DFT results

Formula, Space group, Theory, Remark, Result
Li4AgNI2, Immm, rev-vdW-DF2, -, hole eff. mass (directional harmonic avg.) 1.185 m0
Y6MoO12, R-3, DFT-PBEsol, doubtful, hole eff. mass (directional harmonic avg.) 2.097 m0
As2TeSeCl2, P-1, optB88-vdW, -, hole eff. mass (directional harmonic avg.) 0.692 m0; GH 10.30 GPa; polycrystalline Young's modulus (Hill) 27.26 GPa; highest zone-center phonon frequency of the computed cell 249.2 cm-1; Poisson's ratio (Voigt–Reuss–Hill average) 0.323
K3RbLi2Bi2, Pm, DFT-r2SCAN, -, hole eff. mass (directional harmonic avg.) 1.766 m0; highest zone-center phonon frequency of the computed cell 422.2 cm-1; ΔE_mix vs. Cmcm Rb2LiBi and Cmcm K2LiBi 2.504 meV/atom
Na3VO8, I-42m, mTASK, doubtful, hole eff. mass (directional harmonic avg.) 5.108 m0
BeCdSn2As4, I-4, DFT-r2SCAN, -, hole eff. mass (directional harmonic avg.) 0.097 m0
AgBS2, C2/c, PBEsol+D3(BJ), -, hole eff. mass (directional harmonic avg.) 0.770 m0
Na2KPO4, I-42m, r2SCAN+D3(BJ)-ATM, doubtful, hole eff. mass (directional harmonic avg.) 4.426 m0